At the DFT (r2SCAN) level, a Zn atom (bonded to 4 O; 3.86 Å from the defect) at an O vacancy holding one H (charge -1; as H on metal; the missing O was bonded to 1 In, 1 Ga and 1 Zn; nearest metals In at 1.5 Å, Ga at 1.7 Å, Zn at 1.9 Å, Zn at 3.4 Å and Zn at 3.4 Å) in underdense amorphous InGaZnO4 of density 5.24 g/cm³ (remark: not checked against measurements; a learned potential made the glass; metals trap two of the electrons, and in HSE06 such forms are almost never as stable as charge +1; without the cell's charged background, about 0.2 eV higher per unit of positive charge; with the core hole its sign may differ) shows an initial-state zinc 1s core-electron binding energy minus its mean value in the film without defects of 0.26 eV and an initial-state Zn 1s core-level binding energy shift relative to the same atom in the defect-free structure of 0.04 eV.
According to DFT (r2SCAN), a Zn atom (bonded to 4 O; 2.69 Å from the defect) (the higher in shift of 2 such) at an O vacancy holding one H (charge +1; as H on metal; the missing O was bonded to 2 In and 1 Zn; nearest metals Zn at 1.8 Å, In at 2.1 Å, Zn at 2.7 Å, In at 2.7 Å and Zn at 2.9 Å) in amorphous In-Zn-O with In:Zn = 1:3 (remark: not checked against measurements; a learned potential made the glass; includes a lasting rearrangement of the glass; without the cell's charged background, about 0.2 eV higher per unit of positive charge; with the core hole its sign may differ) has an initial-state zinc 1s core-electron binding energy minus its mean value in the film without defects of 0.03 eV and an initial-state Zn 1s core-level binding energy shift relative to the same atom in the defect-free structure of -0.05 eV.